Si-substituted Hf<sub>0.5</sub>Zr<sub>0.5</sub>O<sub>2</sub> with the tetragonal P42/nmc structure and an Si cation fraction of 6.25%, film constrained in plane to the (001) net of the polar phase, biaxially strained by 0%, own lowest-energy orientation, alloy modeled by one Hf<sub>15</sub>Zr<sub>15</sub>Si<sub>2</sub>O<sub>64</sub> SQS; r²SCAN+rVV10 (remark: the tetragonal cell is distorted, and is tetragonal only on average); mean Bader charge on Si atoms 3.31 e; mean Bader charge on Hf atoms 2.73 e; mean Bader charge on Zr atoms 2.69 e; mean Bader charge on O atoms -1.38 e
bare (-111) surface of monoclinic HfO<sub>2</sub>, surface Hf atom (bonded to 6 O, and to N of the adsorbate; 0.8 Å below the adsorbate-free surface's top heavy atom; one of 2 alike) beside intact adsorbed Hf(NMe2)4, adsorbed at an areal density of 0.76/nm²; HSE06 ΔSCF on r²SCAN+rVV10 geometries (remark: its lab check passed, but had no case like this; its calibration, in a metal, may not carry over; less sure for a transition metal in a compound); Hf 4f7/2 binding energy (referenced to the vacuum level of the adsorbate-free surface, calibrated to one measured line) 21.32 eV
adsorbed SiH<sub>2</sub>Cl<sub>2</sub> on a fluorinated wz-ZnO (10-10) surface carrying 11.9 F atoms per nm², coverage 0.75 per nm², reacted: split into SiH2FCl (with F from the surface, unbound) and Cl (on Zn), 1 Si-Cl bond opened; ωB97M-V//r²SCAN+rVV10 (remark: not checked against measurements; the surface is metastable, as it has a lower form; other products may be lower); reactive chemisorption energy, gas-phase reference (negative = exothermic) -1.47 eV
orthorhombic HfO2(100) on amorphous SiO2, Si atom (bonded to 4 O at 1.58 to 1.61 Å; 5.9 Å into the amorphous SiO2 from the interface) (the higher in binding energy of 2 such) in a stack; r²SCAN ΔSCF on HSE06 geometries (remark: atoms' shifts narrowly missed their lab check; one small model of the interface; the frozen core made Si's shifts 12% too large in test molecules); Si 2p CLS vs. mean BE inside a-SiO<sub>2</sub> -0.01 eV
layered hexagonal (held flat) ZnO with Mg on 16.7% of the cation sites, clamped to the wurtzite phase's (0001) plane at 0% biaxial strain, one quasi-random Zn40Mg8O48 cell; r²SCAN+rVV10; average effective coordination number of Zn 3.2; mean interatomic distance from Zn to its bonded neighbors 1.879 Å; average effective coordination number of Mg 4.0; mean interatomic distance from Mg to its bonded neighbors 1.922 Å; average effective coordination number of O 3.3; mean interatomic distance from O to its bonded neighbors 1.886 Å
beta-Ga2O3 in C2/m, Mg on Ga's site, charge 0, spin 1/2, on the Ga site with 6 O at a mean 2.00 Å, about C1 symmetry, nucleus: O with 2 Ga at 1.81 to 1.82 Å and 1 Mg at 1.98 Å, 2.86 Å from the atom with the most spin; PBEsol on HSE06 geometries; ¹⁷O isotropic hyperfine coupling constant -6.80 MHz; oxygen-17 anisotropic hyperfine constant b, defined by A∥ = a + 2b -15.1 MHz; ¹⁷O nuclear quadrupole coupling e²Qq/h 4.15 MHz; Voronoi atomic spin population ρ 0.097 electrons
clean Cu(111) surface, Cl atom (bonded to 3 Cu of the surface) of reacted SiMe2Cl2 (split into C2H6ClSi (on Cu) and Cl (on Cu)), adsorbed at an areal density of 1.14/nm²; r²SCAN ΔSCF on r²SCAN+rVV10 geometries (remark: its lab check passed, but had no case like this; other products may be lower); binding energy E<sub>b</sub> of the chlorine 2p3/2 level with respect to the Fermi energy after calibration to one experimental line 198.36 eV
(101) surface of α-cristobalite SiO<sub>2</sub> with a single-silanol density of 4.9 nm⁻², C atom (in C4H10AlO; bonded to 3 H and C; one of 2 alike) of the adsorbed product of the step O-H* + AlMe2(OiPr) → O-AlMe(OiPr)* + CH4, adsorbed at an areal density of 0.61/nm²; r²SCAN ΔSCF on r²SCAN+rVV10 geometries (remark: not checked against measurements; the product may have lower forms); C 1s binding energy shift relative to C bonded to 3 H and C in gas-phase AlMe2(OiPr) -0.42 eV; initial-state part of the C 1s shift (relative to C bonded to 3 H and C in gaseous AlMe2(OiPr)) 0.27 eV; final-state (screening) part of the C 1s shift (relative to C bonded to 3 H and C in gaseous AlMe2(OiPr)) -0.69 eV
tetragonal (P42/nmc) HfO<sub>2</sub> co-doped with Y on 12.5% and Ce on 6.25% of the cation sites, with compensating vacancies on 3.12% of the O sites, σ = 0, single SQS configuration, Hf<sub>26</sub>Y<sub>4</sub>Ce<sub>2</sub>O<sub>62</sub>; r2SCAN (remark: the same calculation in r2SCAN+rVV10 missed its lab check; the polar phase is strongly distorted; the tetragonal cell is distorted, and is tetragonal only on average); total energy difference with respect to the polar Pca2_1 polymorph 0.0 meV per formula unit
interstitial Zn atom in Si-rich hydrogenated amorphous silicon nitride (a-SiN:H) containing 13 at.% H, E<sub>F</sub> at midgap; PBEsol on r²SCAN geometries (remark: not checked against measurements; the glass is a bond-switching model; no lower charge was tried); charge state with the lowest formation energy 0.00 e
amorphous Ga-Zn oxide (Ga:Zn = 1:1), Zn atom (neighbours O at 1.94 and 2.05 Å; H at 1.63 Å; nearest metal Ga at 2.54 Å; 1.63 Å from the defect) at an O vacancy holding one H (charge 0; as H on metal; the missing O was bonded to 1 Ga and 3 Zn; nearest metals Zn at 1.7 Å, Zn at 2.0 Å, Ga at 2.2 Å, Zn at 2.7 Å and Ga at 3.3 Å); HSE06 on r²SCAN geometries (remark: not checked against measurements; a learned potential made the glass; the isotropic part lacks core polarization; this form is never the stable one in HSE06); isotropic value of the ⁶⁷Zn hyperfine A tensor 165 MHz; principal ⁶⁷Zn HFCC (smallest in magnitude) 152 MHz; intermediate-magnitude ⁶⁷Zn A-tensor principal component 154 MHz; largest-magnitude principal component of the zinc-67 hyperfine interaction 190 MHz
NF3 adsorbed on Ge(100)-(2×1), with one H on each dimer atom, coverage 0.78 per nm², intact; r²SCAN+rVV10 (remark: at best metastable, as a reacted form is lower in r2SCAN+rVV10); slab deformation energy 0.00 eV; deformation energy of the adsorbate 0.00 eV; interaction energy of the deformed adsorbate and surface -0.19 eV; dispersion component of the adsorption energy from the nonlocal correlation functional -0.14 eV; ΔZPE_ads 0.01 eV; highest-frequency harmonic mode of the adsorbate 1036 cm^-1